MoWHg2O8 (Pc), Na substitutional on Hg (NaHg) by the study of a defect (r2SCAN, against HSE06's band edges, with one trapped carrier's self-interaction removed) -> formation energy of the defect with the Fermi level at mid-gap, under growth conditions that favour it 0.80 eV
kappa-Mo4Hf9P, He interstitial defect (He_i) by DFT (r2SCAN) -> total magnetic moment of the cell with one extra He atom relative to the pristine cell 0.00 Bohr magnetons
CaSrNaNF2 (P3m1) by DFT (r2SCAN) -> bulk modulus K 57 GPa
Li2Cs2SeS (C2/m) by hybrid DFT (HSE06) -> calculated direct band gap 3.37 eV, crystal density 3.52 g/cm^3
AlTe (aluminium monotelluride) (R-3m) by vdW-DF-cx -> formation enthalpy -0.33 eV/atom
RhZnAl2 (P4/mmm) by DFT (r2SCAN) -> formation enthalpy -0.56 eV/atom
Ti2GeO6 (P42/mnm) by DFT (r2SCAN) -> crystal density 4.85 g/cm^3, formation energy with respect to competing phases 34 meV per atom, cohesive energy per atom 6.16 eV/atom
wurtzite boron monophosphide by the study of doping limits (r2SCAN+rVV10, against HSE06's band edges) -> p-type pinning energy relative to the VBM -1.20 eV, n-type Fermi-level pinning position below the conduction band edge -0.84 eV
ZnRb2H4(102) surface (Pnma) by DFT (r2SCAN) -> surface energy γ 0.27 J m⁻²
VTa2Ba2KO9 (P-3m1) by DFT (r2SCAN) -> crystal density 7.36 g/cm^3, formation energy with respect to competing phases 2 meV per atom, cohesive energy per atom 6.50 eV/atom
AlCu3LiSbO6(11-20) surface (P312) by DFT (r2SCAN) -> surface energy γ 1.07 J m⁻²
CaHg2Cd2O5HCl (R-3m) by HSE06+D3 -> calculated direct band gap 2.56 eV, calculated fundamental gap including spin–orbit effects 2.55 eV, crystal density 6.78 g/cm^3, formation energy with respect to competing phases 30 meV per atom
AgBaTeF (P4/mmm) by r2SCAN+rVV10 -> G 18 GPa, Young's modulus E 49 GPa
AlB2 (aluminium diboride) (P6/mmm), (0001) facet by DFT (PBEsol) -> E_vac − EF 4.77 eV
Ga2O3 (gallium sesquioxide) (Cmc21) by hybrid DFT (HSE06) -> total magnetic moment per atom 0.00 μB/atom
KBaCuTeO6 (Imm2), (010) surface by r2SCAN+rVV10 -> surface energy γ 0.55 J m⁻²